Computed values

Within hybrid DFT (HSE06), a nanosheet of HfSnN<sub>2</sub>Cl<sub>2</sub> is found to have a CBM depth below vacuum of 5.14 eV.

A neutral Fe vacancy in LuFe2 (Fd-3m) (24-atom cell) was studied in DFT (PBEsol), where its density of states within about 0.4 eV of the Fermi energy equals 1.050 states/eV per atom, its spin polarization near the Fermi level equals -12.53 %, its total magnetization of the cell equals 20.52 μ_B and its maximum local spin moment equals 1.696 μ_B.

Within DFT-LDA, rhombohedral SnGe<sub>3</sub>S<sub>6</sub>Se<sub>2</sub> (R-3m) is found to have a crystal density of 4.686 g/cm3, a mean distance to the closest neighbouring atom of 2.438 Å, a lattice constant a of 6.961 Å, a unit-cell parameter c of 17.40 Å, an average bond length from Sn to its 6 closest atoms of 2.544 Å and an average bond length from Ge to its 6 closest atoms of 2.448 Å.

The neutral point defect V<sub>Y</sub> in C15 yttrium dialuminide (24-atom cell, Y-rich growth conditions) was studied in DFT (PBEsol), where its energy of formation equals 2.31 eV.

Within MACE-MPA-0 (machine-learned potential), tetragonal Mg<sub>2</sub>HfTiO<sub>6</sub> (P4/mmm) is found to have a bulk modulus of 184 GPa.

Within DFT (r2SCAN), B substituting for C (site 1 of 2) in Si5C4Ge (Imm2) (25% B) is found to have a lattice constant a of 3.119 Å, a lattice parameter b of 16.71 Å, a unit-cell parameter c of 4.743 Å, an avg. dopant–NN distance (4 neighbors) of 2.014 Å and a change in cell volume per atom of 3.705 %.

A sheet of AuBr (P42/ncm) (2 layers) was studied in hybrid DFT (HSE06), where its CBM depth below vacuum equals 3.35 eV.

Zn2SSe (P3m1) was studied in HSE06@PBE, where its computed band gap equals 2.64 eV.

The (11-20) surface of NiAs-type NiTe (P63/mmc) (4.0 Å film) was studied in DFT-LDA, where its density of states within about 0.2 eV of the Fermi energy equals 1.207 states/eV per atom.

Within DFT (PBEsol), orthorhombic WReB (Fmmm) is found to have a density of states within about 0.2 eV of the Fermi energy of 0.554 states/eV per atom.

a (010)-oriented orthorhombic Mo<sub>3</sub>WSi<sub>8</sub> surface (Immm) (slab thickness = 11.8 Å) was studied in DFT (PBE), where its density of states within about 0.2 eV of the Fermi energy equals 0.399 states/eV per atom.

The neutral point defect V<sub>Pd</sub> in tetragonal PdAgCu<sub>2</sub> (P4/mmm) (supercell size: 32 atoms, reference: pure elements) was studied in PET-OMat-S (machine-learned potential), where its energy of formation equals 1.62 eV.